## Pt (space group Fm-3m), Cr on Pt's site at the coherent twin boundary on (111)
r2SCAN meta-GGA results
Bader charge on Cr at the site closest to the fault plane: 1.20 e
d$_{min}$(Cr–X) at the site nearest the fault plane, X = any neighboring atom: 2.748 angstrom
QTAIM charge of Cr at a site remote from the fault: 1.22 e
shortest interatomic distance to Cr at a site far from the fault: 2.741 angstrom
relaxation volume at a bulk-like site far from the fault plane: -1.8 Å3

## MoSi$_{2}$ (space group I4/mmm), (001) cleavage through a layer of substitutional Cr on Mo sites, C11b structure, 2.44 Cr per nm² or 1 per 4 primitive cells of the plane, neutral cell, cut between atomic planes 1.33 Å apart, with Si outermost on both sides, with Cr in the crystal before cleaving
r2SCAN meta-GGA results
partial charge on chromium from Bader analysis: 0.40 e
d$_{min}$(Cr-Si): 2.564 angstrom
expansion perpendicular to the sheet: -0.05 angstrom